DFT results

Calculations on trigonal NiMn₂O₆ (No. 162) with r2SCAN+U+rVV10 shifted to the HSE06 gap yield an ordinary index n_o at 589 nm (E ⊥ c) of 3.08 and a refractive index at 589 nm for light polarized along c of 2.38.

With r2SCAN+U shifted to the HSE06 gap, we obtain for Ni2(SeO3)F2 (Pnma) a n(0) of 1.83, a clamped-ion dielectric permittivity ε(∞) of 3.34, a refractive index at 589 nm of 1.86, a long-wavelength birefringence of 0.112, a refractive-index anisotropy at 589 nm of 0.122 and a V_d of 39.

With r2SCAN meta-GGA, we obtain for tetragonal Co₂MnGa (No. 123) a Bader partial charge averaged over Co sites of -0.38 e, a Bader partial charge averaged over Mn sites of 0.51 e and a Bader partial charge averaged over Ga sites of 0.26 e.

Calculations on Hf2MoZn (P4/mmm) with r2SCAN meta-GGA yield an average Bader volume of Hf of 15.7 Å3, an average Bader volume of Mo of 21.8 Å3 and an average Bader volume of Zn of 19.5 Å3.

Calculations on rhombohedral LiOsF₆ (No. 148) with r2SCAN meta-GGA yield an absolute local spin moment on Os including SOC of 1.37 μ_B.

Calculations on Rh2TiIn (I4/mmm) with r2SCAN meta-GGA yield an In 5p PDOS per atom integrated over occupied states of 2.3 and an occupied In 5p band center relative to the Fermi level of -3.64 eV.

Calculations on monoclinic In₂Te₃ (No. 12) with r2SCAN+rVV10 yield a shortest In–Te distance of 2.87 angstrom.

With HSE06 hybrid DFT, we obtain for Ag2MnSnBr6 (R-3) a magnitude of the largest Mn magnetic moment within atomic spheres of 4.57 μ_B.

Calculations on orthorhombic K₃CrO₄ (No. 42) with r2SCAN+U yield a mean Cr spin moment together with the spin it induces in its surroundings of 1 μ_B.

Calculations on triclinic Ca₅AlTi₃NbSi₅O₂₅ (No. 2) with r2SCAN meta-GGA yield a size of the Nb NMR quadrupolar coupling C_Q of 179 MHz and a highest NQR transition frequency for Nb of 29.8 MHz.

Calculations on AcScTeO6 (P312) with r2SCAN shifted to the HSE06 gap yield a n(0) of 1.86, a clamped-ion dielectric permittivity ε(∞) of 3.46, a refractive index at 589 nm of 1.89, a long-wavelength birefringence of 0.043, a refractive-index anisotropy at 589 nm of 0.047 and a V_d of 45.

Calculations on tetragonal Ta₅W₄Rh (No. 123) with r2SCAN meta-GGA yield an interband imaginary permittivity ε″ at 0.5 eV of 101, an interband imaginary permittivity ε″ at 0.75 eV of 73, an interband imaginary permittivity ε″ at 1 eV of 57, an interband imaginary permittivity ε″ at 1.25 eV of 44, an interband imaginary permittivity ε″ at 1.5 eV of 29 and an interband imaginary permittivity ε″ at 2 eV of 20.